InAlS<sub>3</sub> (space group R3c) by PBEsol → a-axis length 6.297 angstrom, lattice parameter c 16.81 angstrom, crystal density 4.106 g/cm³, mean nearest-neighbour distance 2.420 angstrom, min. Al–1NN distance 2.393 angstrom, largest Al–ligand distance in the first coordination shell 2.478 angstrom
NbCu<sub>2</sub> (space group I4/mmm) by HSE06 → E<sub>form</sub> 0.12 eV atom⁻¹
Sr2SnH8 (space group C2/m) by GW (G0W0@r²SCAN) → calculated direct band gap 4.536 eV
Fe<sub>3</sub>Co<sub>4</sub> (space group I4/mmm) by MACE-MPA-0 (machine-learned potential) → elastic stiffness constant C<sub>44</sub> 139.4 GPa, Voigt-Reuss-Hill Poisson ratio ν<sub>VRH</sub> 0.296, longitudinal wave velocity of the polycrystalline aggregate 6.384 km s⁻¹, polycrystalline transverse sound velocity 3.437 km s⁻¹, Debye characteristic temperature from elastic data 504.9 K
Pd<sub>9</sub>AuSn<sub>2</sub> (space group P4/mmm) by r2SCAN → incompressibility 169 GPa
MgY<sub>2</sub> (space group I4/mmm), +0.75% equibiaxial strain in (100) by MEAM (force field) → volume 29.1 A^3/atom
Ta<sub>6</sub>TiV<sub>3</sub>Ag<sub>2</sub> (space group I4mm) by r2SCAN (remark: doubtful) → E<sub>form</sub> 0.19 eV atom⁻¹
Hf<sub>2</sub>NbC<sub>2</sub>N (space group Imm2) by HSE06 → density of states N(E) averaged over approximately E<sub>F</sub> ± 0.2 eV 0.234 states/eV per atom
CsS<sub>3</sub>F (space group R3m) by LAK → E<sub>form</sub> -0.71 eV atom⁻¹
dicopper telluride (space group C2/m) by PET-MAD-S 1.6 (machine-learned potential) (remark: doubtful: it includes the strain energy of another functional's geometry) → E<sub>form</sub> -0.06 eV atom⁻¹; vs experiment: Cu2Te (phase not stated): formation enthalpy -41.8 kJ/mol (298.15 K)
W<sub>4</sub>Ni<sub>3</sub> (space group P6/mmm) by MACE-MPA-0 (machine-learned potential) → elastic stiffness constant C<sub>44</sub> 80.45 GPa, Voigt-Reuss-Hill Poisson ratio ν<sub>VRH</sub> 0.331
V<sub>2</sub>MoGe<sub>2</sub> (space group P4/mbm), +2% equibiaxial strain in (110) by vdW-DF3-opt1 → density of states N(E) averaged over approximately E<sub>F</sub> ± 0.2 eV 0.928 states/eV per atom
Ba<sub>3</sub>Fe<sub>2</sub>GeO<sub>9</sub> (space group P-3m1), same cell size and shape as Ba<sub>3</sub>Fe<sub>2</sub>SnO<sub>9</sub> by PBEsol → total magnetic moment per atom 0.53 μB per atom
Ba2Au6In (space group Fm-3m) by PET-MAD-S 1.6 (machine-learned potential) → E<sub>form</sub> -0.62 eV atom⁻¹
monoclinic HfO2 (space group P21/c), +3% shear strain between [010] and [001] by PBEsol → E<sub>strained</sub> − E<sub>unstrained</sub> 3.294 meV per atom, shear stress component 3.101 GPa
NbW<sub>2</sub>Al<sub>5</sub> (space group P4/mmm) by r2SCAN → volume 15.4 A^3/atom
K2O (space group P42/mnm) by DD-PBE0 → calculated direct band gap 2.804 eV
Ta<sub>2</sub>Nb<sub>9</sub> (space group C2/m) by r2SCAN → min. Nb–1NN distance 2.829 angstrom, largest Nb–ligand distance in the first coordination shell 2.888 angstrom
Li<sub>2</sub>PbCrO<sub>4</sub> (space group I-42m) by SCAN (remark: doubtful: it includes the strain energy of another functional's geometry) → E<sub>form</sub> -1.98 eV atom⁻¹
GaAl<sub>3</sub>P<sub>3</sub>As (space group R3m), same cell size and shape as GaAl<sub>3</sub>P<sub>3</sub>Sb by GFN1-xTB (tight binding) → incompressibility 56 GPa
Mn<sub>3</sub>Pt<sub>2</sub>PdNi<sub>6</sub> (space group Pmm2) by r2SCAN → total magnetic moment per atom 1.34 μB per atom
Cd7ZnSeTe7 (space group R3m), +1% biaxial strain in the (0001) plane by r2SCAN → E<sub>strained</sub> − E<sub>unstrained</sub> 1.322 meV per atom, mean in-plane stress (negative in compression) 0.735 GPa
WPt<sub>2</sub>Se<sub>4</sub>STe (space group Cm) by BLYP (remark: doubtful: it includes the strain energy of another functional's geometry) → E<sub>form</sub> -0.16 eV atom⁻¹
Mg<sub>4</sub>BC (space group P-3m1), P-3m1 configuration, 0% heteroatomic pairs by r²SCAN+D3(BJ) (remark: doubtful: it includes the strain energy of another functional's geometry) → relative energy vs. P3m1 ordering 207.3 meV per atom